DFT results

According to r2SCAN+rVV10 with HSE06 band edges, Fm-3m CaS(100) on I-4 ZnIn2Se4(100) has a valence band discontinuity ΔE_v (positive if higher in the film) of 1.01 eV and a conduction band discontinuity ΔE_c (positive if higher in the film) of 2.59 eV.
According to r2SCAN+rVV10 with HSE06 band edges, the P63mc AlN(10-10)/Pca21 ZrO2(100) interface has a valence band discontinuity ΔE_v (positive if higher in the film) of 1.64 eV and a conduction band discontinuity ΔE_c (positive if higher in the film) of 1.78 eV.
At the r2SCAN+rVV10 with HSE06 band edges level, Fm-3m AgCl(100) on Pnma CaZrO3(010) shows a valence band discontinuity ΔE_v (positive if higher in the film) of 1.23 eV and a conduction band discontinuity ΔE_c (positive if higher in the film) of -2.05 eV.
According to r2SCAN+rVV10 with HSE06 band edges, the P63mc CdS(10-10)/Pnma Ca2GeO4(101) interface has a valence band discontinuity ΔE_v (positive if higher in the film) of 1.49 eV and a conduction band discontinuity ΔE_c (positive if higher in the film) of -1.77 eV.
At the r2SCAN+rVV10 with HSE06 band edges level, the Fm-3m NaCl(110)/I-42d CuBSe2(101) interface shows a valence band discontinuity ΔE_v (positive if higher in the film) of -3.73 eV and a conduction band discontinuity ΔE_c (positive if higher in the film) of 0.612 eV.
At the r2SCAN+rVV10 with HSE06 band edges level, the P63/mmc SrAgP(10-10)/R-3m NiCl2(0001) interface shows a valence band discontinuity ΔE_v (positive if higher in the film) of 3.44 eV and a conduction band discontinuity ΔE_c (positive if higher in the film) of 0.147 eV.
According to r2SCAN+rVV10 with HSE06 band edges, the P-3m1 MgCl2(0001)/Cmcm Al2TiO5(010) interface has a valence band discontinuity ΔE_v (positive if higher in the film) of -0.0587 eV and a conduction band discontinuity ΔE_c (positive if higher in the film) of 2.22 eV.
At the r2SCAN+rVV10 with HSE06 band edges level, F-43m LiZnN(110) on R-3m SrZrN2(10-14), fit 2 shows a valence band discontinuity ΔE_v (positive if higher in the film) of 0.284 eV and a conduction band discontinuity ΔE_c (positive if higher in the film) of 1.04 eV.
According to r2SCAN+rVV10 with HSE06 band edges, R-3m CdCl2(0001) on Fd-3m Si(111) has a valence band discontinuity ΔE_v (positive if higher in the film) of -3.67 eV and a conduction band discontinuity ΔE_c (positive if higher in the film) of 0.0746 eV.
According to r2SCAN+rVV10 with HSE06 band edges, the Fm-3m SrF2(110)/Fm-3m Mg2Sn(110) interface, lattice match 2 has a valence band discontinuity ΔE_v (positive if higher in the film) of -7.10 eV and a conduction band discontinuity ΔE_c (positive if higher in the film) of 1.93 eV.
At the r2SCAN+rVV10 with HSE06 band edges level, the P41212 SiO2(100)/F-43m InP(110) interface shows a valence band discontinuity ΔE_v (positive if higher in the film) of -2.99 eV and a conduction band discontinuity ΔE_c (positive if higher in the film) of 3.18 eV.
According to r2SCAN+rVV10 with HSE06 band edges, the P42/mnm MgF2(100)/R-3 ZnSnF6(11-20) interface has a valence band discontinuity ΔE_v (positive if higher in the film) of 0.0522 eV and a conduction band discontinuity ΔE_c (positive if higher in the film) of 3.36 eV.
At the r2SCAN+rVV10 with HSE06 band edges level, the P-3m1 SnS2(0001)/Pnma MoO3(100) interface shows a valence band discontinuity ΔE_v (positive if higher in the film) of 2.13 eV and a conduction band discontinuity ΔE_c (positive if higher in the film) of 1.21 eV.
According to r2SCAN+rVV10 with HSE06 band edges, the F-43m GaP(110)/I-42d CuAlS2(110) interface has a valence band discontinuity ΔE_v (positive if higher in the film) of 0.656 eV and a conduction band discontinuity ΔE_c (positive if higher in the film) of -0.267 eV.
At the r2SCAN+rVV10 with HSE06 band edges level, the P-3m1 MgBr2(0001)/R-3m LaCuO2(01-12) interface shows a valence band discontinuity ΔE_v (positive if higher in the film) of -2.67 eV and a conduction band discontinuity ΔE_c (positive if higher in the film) of -1.03 eV.
At the r2SCAN+rVV10 with HSE06 band edges level, the C2/c Y2SiO5(11-1)/R-3c Al2O3(0001) interface shows a valence band discontinuity ΔE_v (positive if higher in the film) of 0.0190 eV and a conduction band discontinuity ΔE_c (positive if higher in the film) of -1.62 eV.